DFT results

We ran HSE on Ca3B2O4F4 (space group C2) and found that its computed least direct gap is 7.52 eV.

We ran HSEsol on Li<sub>2</sub>BaSiSe<sub>4</sub> (space group Ama2, #40) and found that its computed least direct gap is 3.63 eV, its density is 4.09 g/cm³ and its energy above competing phases is 14 meV/atom. Experimentally, Li2BaSiSe4 (tetragonal, I-42m) has a band gap of 2.47 eV and a density of 4.16 g/cm³ (calculated from X-ray cell).

We ran HSE on Li2WO4-IV (space group C2/c) and found that its computed least direct gap is 5.65 eV, its computed band gap with spin-orbit coupling is 5.36 eV, its density is 6.14 g/cm³ and its energy above competing phases is 57 meV/atom. Experiment gives Li2WO4 (R-3) an optical gap of 4.1 eV (direct allowed Tauc fit, UV-Vis Kubelka-Munk Tauc plot).

We ran HSE on Bi2TaO5F (space group Cm) and found that its computed least direct gap is 4.36 eV, its density is 9.23 g/cm³ and its energy above competing phases is 18 meV/atom.

We ran HSE on CsKNiAs<sub>2</sub> (space group Cmcm, #63) and found that its computed least direct gap is 1.83 eV.

We ran r²SCAN on BaVHO<sub>2</sub> (space group P4/mmm, #123) and found that its computed least direct gap is 0.69 eV.

We ran HSE on NaSr<sub>4</sub>N<sub>2</sub>I<sub>3</sub> (space group P-6m2, #187) and found that its computed least direct gap is 2.90 eV.

We ran HSE on NaLi<sub>2</sub>NbO<sub>4</sub> (space group Pc, #7) and found that its computed least direct gap is 6.59 eV and its density is 3.17 g/cm³.

When TlSbO<sub>3</sub> (space group R-3, #148) is calculated with HSE, the computed least direct gap is 3.39 eV.

When Li<sub>2</sub>SiH<sub>6</sub> (space group P-31m, #162) is calculated with HSE, the computed least direct gap is 4.29 eV and the density is 1.15 g/cm³.

When Na3Fe5O8 (space group P-4) is calculated with r²SCAN+U, the computed least direct gap is 1.75 eV.

We ran HSE on Hg<sub>4</sub>AsCl<sub>4</sub> (space group C2/m, #12) and found that its computed least direct gap is 0.95 eV.